{"compound": "Au₃Nb₂", "space_group": "I4/mmm", "method": "r2SCAN", "reflectance (450 nm) [%]": 53, "reflectance (550 nm) [%]": 57, "reflectance (633 nm) [%]": 57, "reflectance (650 nm) [%]": 60}
{"compound": "B₇MoY₃", "space_group": "Cmcm", "method": "r2SCAN", "reflectance (450 nm) [%]": 40, "reflectance (550 nm) [%]": 43, "reflectance (633 nm) [%]": 42, "reflectance (650 nm) [%]": 41}
{"compound": "Ca3Zn3Si", "space_group": "C2/m", "method": "r2SCAN", "reflectance (450 nm) [%]": 48, "reflectance (550 nm) [%]": 46, "reflectance (633 nm) [%]": 51, "reflectance (650 nm) [%]": 51}
{"compound": "AlScZn", "space_group": "Imma", "method": "r2SCAN", "reflectance (450 nm) [%]": 46, "reflectance (550 nm) [%]": 51, "reflectance (633 nm) [%]": 54, "reflectance (650 nm) [%]": 55}
{"compound": "GeLaPt₃", "space_group": "Cmcm", "method": "r2SCAN", "reflectance (450 nm) [%]": 49, "reflectance (550 nm) [%]": 48, "reflectance (633 nm) [%]": 51, "reflectance (650 nm) [%]": 53}
{"compound": "Ga₂MgSrZn₂", "space_group": "P3̄m1", "method": "r2SCAN", "reflectance (450 nm) [%]": 63, "reflectance (550 nm) [%]": 59, "reflectance (633 nm) [%]": 58, "reflectance (650 nm) [%]": 59}
{"compound": "Ag₅Ca₆Si", "space_group": "Cmmm", "method": "r2SCAN", "reflectance (450 nm) [%]": 47, "reflectance (550 nm) [%]": 63, "reflectance (633 nm) [%]": 70, "reflectance (650 nm) [%]": 70}
{"compound": "In₈Pd₆Sc", "space_group": "R3̄", "method": "r2SCAN", "reflectance (450 nm) [%]": 62, "reflectance (550 nm) [%]": 59, "reflectance (633 nm) [%]": 55, "reflectance (650 nm) [%]": 54}